First-principles data

According to HSE06, monoclinic Na2Ba4Ca3MgB6N12 in No. 8 has a calculated band-gap energy of 3.5 eV.

At the HSEsol level, orthorhombic Cs20IrAs3S16F8 in No. 38 shows a calculated band-gap energy of 1.8 eV.

According to r²SCAN, orthorhombic TiTa2CO2 in No. 38 has a calculated band-gap energy of 0.0 eV.

According to HSE06+D3, YBiO4 in I41/a has a calculated band-gap energy of 2.8 eV.

At the DD-RSH-CAM with spin-orbit coupling level, orthorhombic dicalcium stannate in No. 55 shows a calculated band-gap energy of 5.8 eV. As measured, it has a band gap of 5.05 eV.

At the HSE06 level, trigonal Na22Ge8Se7 in No. 147 shows a calculated band-gap energy of 1.8 eV.

According to HSE06, orthorhombic Cu8P2S5 in No. 31 has a calculated band-gap energy of 1.1 eV.

According to HSE06 with spin-orbit coupling, monoclinic InAl7Sb8 in No. 5 has a calculated band-gap energy of 1.5 eV.